DFT results

[r2SCAN on HSE06 geometries] corundum (Al2O3), Cl_O–Ge_Al pair, charge +1, spin 1/2, about C1 symmetry, nucleus: Cl with 3 Al at 2.12 to 2.25 Å and 1 Ge at 2.38 Å, part of the defect, 2.38 Å from the atom with the most spin (remark: this charge is never the stable one): quadrupole coupling eQVzz/h of ³⁵Cl = 13.1 MHz, net spin on the atom (in its Voronoi cell) = 0.067 electrons
[PBEsol on HSE06 geometries] monoclinic ZrO2 [P21/c], Cl_O–Ga_Zr pair, charge -1, spin 1/2, on the O site with 3 Zr at a mean 2.09 Å, about C1 symmetry, nucleus: Cl with 1 Ga at 2.34 Å and 2 Zr at 2.51 to 2.54 Å, part of the defect, 2.51 Å from the atom with the most spin (remark: this charge is never the stable one): quadrupole coupling eQVzz/h of ³⁵Cl = -17.5 MHz, net spin on the atom (in its Voronoi cell) = 0.010 electrons